{"formula": "ZrO2(-111) (monoclinic, fluorinated, 18.0 F/nm²)", "case": "recoil ejection of F from the surface, 8.559 eV recoil of the topmost F atom (1 F-Zr bond to the surface) at 25° to the outward normal, random open azimuth, 1.33 nm² supercell, 0 K, one trajectory", "xc": "r2SCAN molecular dynamics", "force pulling the F back (at 6.96 fs) [eV/Å]": 3.98, "force pulling the F back (at 13.69 fs) [eV/Å]": 3.28, "force pulling the F back (at 22.81 fs) [eV/Å]": 2.18, "force pulling the F back (at 34.98 fs) [eV/Å]": 1.01, "force pulling the F back (at 48.66 fs) [eV/Å]": 0.41}
{"formula": "H/Si(110) (initially one H atop each surface Si) with 4.8 × 10¹⁴ cm⁻² of added HF", "case": "recoil ejection of F from the surface, T = 0 K, cell area A = 1.25 nm², E_recoil = 8.576 eV, outward and ⊥ surface, outermost F bound to 1 surface Si, single trajectory", "xc": "r2SCAN molecular dynamics", "force pulling the F back (at 6 fs) [eV/Å]": 4.47, "force pulling the F back (at 13.03 fs) [eV/Å]": 3.58, "force pulling the F back (at 20.03 fs) [eV/Å]": 2.61, "force pulling the F back (at 30.53 fs) [eV/Å]": 1.34, "force pulling the F back (at 41.03 fs) [eV/Å]": 0.78, "force pulling the F back (at 54.53 fs) [eV/Å]": 0.46}
{"formula": "aminated monoclinic HfO2(001), with 3.8 bridging NH2 and 3.8 bridging OH per nm², then modified (added HF: 0.9 per nm²)", "case": "recoil ejection of F from the surface, individual trajectory of fluorine recoiling perpendicularly outward from 1.60 Å below the slab's highest atom, initial kinetic energy 10.18 eV, 2 F–Hf bonds to the surface, 0 K, 1.06 nm² cell", "xc": "r2SCAN molecular dynamics", "remark": "the fragment may still share charge with the slab where its flight was stopped", "force pulling the F back (at 5.38 fs) [eV/Å]": 2.52, "force pulling the F back (at 11.12 fs) [eV/Å]": 2.32, "force pulling the F back (at 16.24 fs) [eV/Å]": 1.60, "force pulling the F back (at 22.74 fs) [eV/Å]": 1.25, "force pulling the F back (at 28.41 fs) [eV/Å]": 1.05, "force pulling the F back (at 35.51 fs) [eV/Å]": 0.97}
{"formula": "initially bare Ge(100), with buckled dimers (p(2×2)), then modified (added HF: 1.6 per nm²)", "case": "recoil ejection of F from the surface, kick along the outward normal to the F atom, which has 1 F-Ge bond to the surface and is outermost, 1.28 nm² cell at 0 K, one trajectory after a recoil of 5.227 eV", "xc": "r2SCAN molecular dynamics", "force pulling the F back (at 7.75 fs) [eV/Å]": 3.08, "force pulling the F back (at 16.65 fs) [eV/Å]": 2.29, "force pulling the F back (at 27.15 fs) [eV/Å]": 1.28, "force pulling the F back (at 40.65 fs) [eV/Å]": 0.65, "force pulling the F back (at 55.65 fs) [eV/Å]": 0.38}
{"formula": "clean Cu(111) + 9.1 F/nm²", "case": "recoil ejection of F from the surface, 0.66 nm² slab at 0 K, outermost F with 3 bonds to substrate Cu, launched at 4.12 eV along the outward normal, single run", "xc": "r2SCAN molecular dynamics", "force pulling the F back (at 8.55 fs) [eV/Å]": 2.77, "force pulling the F back (at 19.05 fs) [eV/Å]": 2.24, "force pulling the F back (at 33.12 fs) [eV/Å]": 1.01, "force pulling the F back (at 47.94 fs) [eV/Å]": 0.44, "force pulling the F back (at 67.54 fs) [eV/Å]": 0.23}
{"formula": "MgO(100) with each replaced O exchanged for 2 F, 0.7 per nm², starting from the bare surface", "case": "recoil ejection of F from the surface, 1.41 nm² slab at 0 K, outermost F with 2 bonds to substrate Mg, launched at 7.186 eV along the outward normal, single run", "xc": "r2SCAN molecular dynamics", "force pulling the F back (at 6.42 fs) [eV/Å]": 2.06, "force pulling the F back (at 13.35 fs) [eV/Å]": 2.04, "force pulling the F back (at 19.68 fs) [eV/Å]": 1.60, "force pulling the F back (at 27.95 fs) [eV/Å]": 1.02, "force pulling the F back (at 35.35 fs) [eV/Å]": 0.77}